At the r²SCAN level, Hf8Zr7TaO32 in P1 shows a K0 of 221 GPa. At the r²SCAN level, ThHf2N4 in Cmcm shows a K0 of 222 GPa. According to r²SCAN, CuEr2Sb4 in P-4m2 has a K0 of 74 GPa. At the r2SCAN+rVV10 level, N2Sn2Th3 in C2/m shows a K0 of 90 GPa. At the r2SCAN+rVV10 level, Mg3CdS4 in Cmmm shows a K0 of 83 GPa. At the r²SCAN level, Ba24Cr7MoO48 in Cm shows a K0 of 37 GPa. According to r²SCAN, GeLaOZn in P4/nmm has a K0 of 68 GPa. According to r2SCAN+rVV10, Sb8Te3 in R-3m has a K0 of 36 GPa. According to r2SCAN+D4, Br2Gd2Se in R-3m has a K0 of 26 GPa. According to r2SCAN+rVV10, RaSr3Ti4O12 in Im-3m has a K0 of 190 GPa. At the r²SCAN level, B2 LuRh shows a K0 of 135 GPa. According to r²SCAN, AlLa3Sn3 in C2/m has a K0 of 60 GPa.